We ran r²SCAN+rVV10 on one CH4 molecule in a-Si:H (10% H, H12Si108 cell) (at one cell's bottleneck, in a ring of 16 Si atoms, centred 1.46 Å from the nearest atom of the undisturbed glass, closest contact H to H 1.82 Å, at the transition state) (remark: a learned potential made the glass) and found that its molecular Bader charge is -0.05 e, its maximum bond length in the molecule is 1.088 Å, its greatest distance moved by any atom of the glass is 0.92 Å and its distortion energy of the glass matrix is 1.13 eV. When gaseous MnBr (name: manganese monobromide) is calculated with ωB97M-V//ωB97X-D3(BJ), the cation relaxation energy (E_relaxed − E_neutral geometry) is -0.15 eV and the change in anion energy upon geometry optimization from the neutral structure is -0.08 eV. When an O atom (bonded to 2 In, 1 Ga and 1 Zn; to 2 In and 1 Ga without the defect; 3.89 Å from the defect) at interstitial H (charge +1; as a hydroxyl; nearest metals Zn at 2.4 Å, Zn at 2.4 Å, In at 2.7 Å, In at 3.4 Å and Ga at 3.5 Å) in amorphous mixed oxide of indium, gallium and zinc in the atomic proportions 2:2:1 is calculated with r2SCAN (remark: not checked against measurements; a learned potential made the glass; without the cell's charged background, about 0.2 eV higher per unit of positive charge; with the core hole its sign may differ), the initial-state O 1s core-level shift (CLS) from the mean O binding energy in the defect-free film is -0.12 eV and the initial-state O 1s core-level binding energy shift relative to the same atom in the defect-free structure is 0.29 eV. When a P atom (bonded to 3 N) of gaseous tris(dimethylamino)phosphine (P(NMe2)3) (isolated molecule) is calculated with r²SCAN ΔSCF on r²SCAN+rVV10 geometries, the vacuum-referenced P 2p3/2 core-level binding energy calibrated against one experimental peak is 136.37 eV, the P 2p3/2 binding energy shift relative to P bonded to 3 H in gas-phase PH3 is -0.67 eV, the P 2p3/2 BE shift, initial-state part (reference: P bonded to 3 H in gas-phase PH3) is 0.32 eV and the P 2p3/2 final-state shift (screening part only) vs. P bonded to 3 H in PH3(g) is -0.99 eV. We ran r2SCAN on a Ga atom (bonded to 4 O; 2.96 Å from the defect) at an O vacancy (charge +2; the missing O was bonded to 2 Ga and 2 Zn; nearest metals Ga at 2.1 Å, Zn at 2.4 Å, Zn at 2.8 Å, Ga at 3.0 Å and Zn at 3.4 Å) in amorphous oxide of Ga and Zn in the atomic ratio 1:2 (remark: such values missed their lab check; a learned potential made the glass; includes a lasting rearrangement of the glass; the sign means little, as η is near 1) and found that its C_Q (e²qQ/h) of ⁷¹Ga is -31.8 MHz and its η_Q is 1. When the reaction [C6H13S]* + HfCp(NMe2)3 → NMe2* + [C6H13S]Hf(C5H5)(NMe2)2 (HfCp(NMe2)3 = (cyclopentadienyl)tris(dimethylamido)hafnium) at a full inhibitor layer of hexanethiol (bound by HexSH + OH* → C6H13S* + H2O; 4.2 per nm²) on amorphous HfO2 surface with an OH density of 6.7 nm⁻² (1.19 nm² slab cell, gas phase at 10 Pa) is calculated with transition-state theory on r²SCAN+rVV10 (remark: not checked against measurements; a higher saddle may lie on the way; from a constrained structure, not a true saddle; one patch of a glass that a learned potential made; with estimated vibrations), the Arrhenius activation energy referenced to the adsorbed state at 250 °C is 2.82 eV, the log10 A (s⁻¹), reaction from the adsorbed state, 250 °C is 8.1, the lg(k/s⁻¹) for the reaction starting from the adsorbed state, 250 °C is -19.0 and the log10 of the reactive sticking probability at 250 °C is -32.6. When the reaction HfCp(NMe2)3 → C11H22HfN3* + H* (by C-H scission; HfCp(NMe2)3 = (cyclopentadienyl)tris(dimethylamido)hafnium) at a full inhibitor layer of HCOOH (bound by HCOOH → CHO2* + ½ H2; 7.4 per nm²) on clean W(110) surface (A = 1.48 nm² per cell) is calculated with r²SCAN+rVV10 (remark: not checked against measurements; the inhibitors move aside, over an unknown barrier), the transition-state energy relative to the separated reactants is 0.36 eV, the E_TS − E_IS, with the adsorbed state as initial state (IS) is 1.29 eV, the change in transition-state energy on inhibition, inhibited minus uninhibited, most favourable site on each surface is 3.57 eV and the energy change of reaction from isolated reactants to adsorbed products is -0.25 eV. When dissociative ionization of gaseous RuOF3 into RuF3 + O⁺ + 2 e⁻ by electron impact is calculated with r²SCAN-D4//ωB97X-D3(BJ) (remark: not checked against measurements), the 0 K thermochemical threshold energy is 18.14 eV. When N on O's site next to interstitial H in Si2N2O (Cmc21) (charge -1, spin 1/2, about Cs symmetry) is calculated with r²SCAN on HSE06 geometries (remark: this charge is never the stable one), the integrated spin density summed over all H sites is 0.09 electrons, the integrated spin density summed over all N sites is 0.29 electrons, the integrated spin density summed over all O sites is 0.09 electrons and the integrated spin density summed over all Si sites is 0.52 electrons. We ran r²SCAN+rVV10//rev-vdW-DF2 on SiO* dissociation to O* and Si* on the Al-terminated RuAl(100) surface (remark: the same calculation in rev-vdW-DF2 missed its lab check) and found that its intrinsic activation energy of the surface step, from the adsorbed reactant is 1.11 eV and its energy of the activated complex relative to the reactant in the gas phase is -1.57 eV. We ran r²SCAN+rVV10//rev-vdW-DF2 on the reaction Ru(cod)(CO)3(g) + 4 N2H4(g) → Ru(s) + 8 HCN(g) + 3 CO(g) + 10 H2(g) (cod: 1,5-cyclooctadiene) (remark: this method missed its lab check, putting depositions too far uphill) and found that its ΔE_elec of reaction is 14.04 eV, its Gibbs reaction energy at 200 °C, all gases at 1 bar each is 0.22 eV, its Gibbs reaction energy at 300 °C, all gases at 1 bar each is -2.05 eV and its Gibbs reaction energy at 400 °C, all gases at 1 bar each is -4.35 eV. When an O atom (neighbours Zn at 1.86 Å (which has 4 O), Zn at 1.90 Å (4 O), Zn at 1.93 Å (4 O); 2.78 Å from the defect) at an O vacancy holding one H (charge -1; as H on metal; the missing O was bonded to 4 Zn; nearest metals Zn at 1.8 Å, Zn at 1.8 Å, Zn at 2.2 Å, Zn at 2.7 Å and Zn at 3.3 Å) in amorphous oxide of Ga and Zn in the atomic ratio 1:5 is calculated with LAK ΔSCF on r²SCAN geometries (remark: not checked against measurements; a learned potential made the glass; metals trap two of the electrons, and in HSE06 such forms are almost never as stable as charge +1; without the cell's charged background, about 0.2 eV higher per unit of positive charge), the O 1s binding energy relative to the average for oxygen in the defect-free film is -0.59 eV. We ran r²SCAN+rVV10 on SiH2(NHtBu)2 adsorbed on TiN(111), with a full layer of O in the places of the next N (0.68 intact molecules per nm²) (remark: not checked against measurements; an idealized termination; at best metastable, as a reacted form is lower in r2SCAN+rVV10; a bond of the surface opens) and found that its energy of adsorption, negative when adsorption is favorable is -1.52 eV. We ran HSE06 on r²SCAN geometries on a Zn atom (bonded to 4 O; 3.42 Å from the defect) at an O vacancy (charge +2; the missing O was bonded to 2 Ga and 1 Zn; nearest metals Ga at 2.3 Å, Ga at 2.8 Å, Zn at 3.4 Å and In at 4.0 Å) in low-density a-InGaZnO4 model with ρ = 5.24 g·cm⁻³ (remark: such values missed their lab check; a learned potential made the glass) and found that its C_Q(⁶⁷Zn) is 24.7 MHz. We ran PW6B95-D3(BJ)//ωB97X-D3(BJ) on the IrCl(CO)3···HCOOH precursor complex on the gas-phase protolysis pathway to Ir(HCOO)(CO)3 + HCl (singlet spin state) (remark: not checked against measurements) and found that its enthalpy change from the free reactants at 298 K is -29.6 kJ/mol. When a pair of C49-ZrSi2(001) leads joined through 2.4 × 10¹⁴ atoms cm⁻² of oxygen (written bottom/top, parallel close-packed rows) is calculated with PBEsol + Landauer transport (remark: the same calculation in r2SCAN missed its lab check on sharp joins of pure metals; an idealized interface; may not be converged), the area-specific resistance is 1.07 fΩ m², the average probability of electron reflection is 28.9 % and the area-normalized Landauer conductance is 0.2709 ×10¹⁵ S/m². When an O atom (bonded to 1 Ga and 3 Zn; 3.43 Å from the defect) at an O vacancy holding one H (charge +1; as H on metal; the missing O was bonded to 2 In and 2 Zn; nearest metals Zn at 2.0 Å, In at 2.2 Å, Zn at 2.2 Å, In at 2.3 Å and Ga at 3.7 Å) in amorphous mixed oxide of indium, gallium and zinc in the atomic proportions 5:1:6 is calculated with LAK on r²SCAN geometries (remark: such values missed their lab check; a learned potential made the glass), the C_Q(¹⁷O) is -2.82 MHz. When H_i in a-In-Ga-Zn-O (In:Ga:Zn = 1:4:1) (number of atoms: 174, sample index: 5) is calculated with HISS + transition-state theory with r²SCAN prefactors (remark: a learned potential made the glass; the activation energy is too high, to judge by measurements; the highest saddle's energy is only estimated), the log₁₀(D / cm² s⁻¹) in charge state +1 at 100 °C is -23.0, the log₁₀(D / cm² s⁻¹) in charge state +1 at 200 °C is -18.3, the log₁₀(D / cm² s⁻¹) in charge state +1 at 300 °C is -15.3 and the log₁₀(D / cm² s⁻¹) in charge state +1 at 400 °C is -13.2. When an O atom (bonded to 1 Ga and 3 Zn; 3.95 Å from the defect) at interstitial H (charge -1; as a hydroxyl; nearest metals Ga at 2.3 Å, Zn at 2.4 Å, Zn at 2.5 Å, Zn at 2.5 Å and In at 3.1 Å) in amorphous mixed oxide of indium, gallium and zinc in the atomic proportions 1:1:2 is calculated with r2SCAN (remark: not checked against measurements; a learned potential made the glass; it may ionize in a larger cell; metals trap two of the electrons, and in HSE06 such forms are almost never as stable as charge +1; without the cell's charged background, about 0.2 eV higher per unit of positive charge; with the core hole its sign may differ), the initial-state O 1s core-level shift (CLS) from the mean O binding energy in the defect-free film is -0.04 eV and the initial-state O 1s core-level binding energy shift relative to the same atom in the defect-free structure is 0.14 eV. We ran B2GP-PLYP-D3(BJ)//ωB97X-D3(BJ) on the gas-phase dissociation TiCl2(NMe2) → TiCl2 + NMe2 (remark: not checked against measurements) and found that its bond strength (BDE, 0 K) is 3.54 eV. We ran transition-state theory on PBEsol with r²SCAN+rVV10's prefactor on a single Co adatom on Au(111) (remark: the same calculation in r2SCAN+rVV10 missed its lab check on barriers) and found that its hopping rate per path in the easiest direction at 25 °C is 3.3e+10 s⁻¹ and its hopping rate per path in the easiest direction at 100 °C is 8.2e+10 s⁻¹. We ran HSE06 + Boltzmann transport with a constant relaxation time on Al3NiY3Ge2 (P-62m) (relaxed using the r2SCAN functional) (remark: the same calculation in r2SCAN missed its lab check on Hall coefficients for a constant mean free path; a component's sign depends on the scattering that is assumed) and found that its ordinary Hall effect (OHE) coefficient in a weak a-axis magnetic field at 295 K (negative for electrons) is 0.492 ×10⁻¹⁰ m³/C, its weak-field ordinary Hall constant at 295 K for a c-axis field (positive if hole-like) is -1.53 ×10⁻¹⁰ m³/C and its ordinary Hall coefficient R_0 in the weak-field limit at 295 K, averaged over directions (negative for electron-like carriers) is -0.182 ×10⁻¹⁰ m³/C. We ran ωB97M-V//ωB97X-D3(BJ) on the gas-phase dissociation AlMe2Et⁺ → AlMe2 + C2H5⁺ (remark: not checked against measurements) and found that its D(0 K) is 3.02 eV. We ran DD-RSH-CAM on Bi(Ga) in monoclinic Ga2O3 (at the 4i position with 6 O nearest neighbours at 2.00 Å on average) and found that its shortest Bi–O bond length, q = +2 is 2.03 Å, its off-center displacement of Bi (charge state +2) is 0.01 Å, its shortest Bi–O bond length, q = 0 is 2.22 Å and its off-center displacement of Bi (charge state 0) is 0.15 Å.